First-principles data

Q: What does B3LYP give for Cd3SSeTe [Imm2, no. 44]?
A: The calculated band gap is 1.65 eV.